First-principles data

revPBE0 predicts that Cs2Cu2ZrTe4 in P1 (remark: doubtful: it includes the strain energy of another functional's geometry) has a total energy with respect to the C222 configuration with 100% unlike-atom pairs of 106.8 meV atom⁻¹. PET-MAD-S 1.6 (machine-learned potential) predicts that Au2K2Te4Zr in P2 (C222 ordering, 50% unlike pairs) has a total energy with respect to the C222 configuration with 100% unlike-atom pairs of 73.03 meV atom⁻¹. PBEsol predicts that Ag2Cs2Se4Zr in C2 has a total energy with respect to the C222 configuration with 100% unlike-atom pairs of 126.4 meV atom⁻¹.